DFT (r2SCAN) gives NbCuGe [I4/mmm] a mass per unit volume of 8.595 g cm⁻³, an avg. NN distance rNN of 2.532 Å, an a of 3.642 Å, a c-axis lattice parameter of 13.34 Å and an average nearest-neighbor distance at the 9-coordinate Nb site of 2.798 Å.

DFT (r2SCAN) gives SnAgCu [P4/nmm] a mass per unit volume of 8.190 g cm⁻³, an avg. NN distance rNN of 2.677 Å, an a of 4.505 Å, a c-axis lattice parameter of 5.797 Å and an average nearest-neighbor distance at the 4-coordinate Ag site of 2.682 Å.

r²SCAN+D3(BJ) predicts that PtZrHfS6 [P3m1] has a mass per unit volume of 5.723 g cm⁻³, an avg. NN distance rNN of 2.495 Å, an a of 3.608 Å, a c-axis lattice parameter of 16.91 Å and an average nearest-neighbor distance at the 3-coordinate S site of 2.496 Å.

DFT (r2SCAN) predicts that SrSbAsO6 [P312] has a mass per unit volume of 5.195 g cm⁻³, an avg. NN distance rNN of 1.940 Å, an a of 5.088 Å, a c-axis lattice parameter of 5.421 Å and an average nearest-neighbor distance at the 6-coordinate Sr site of 2.537 Å.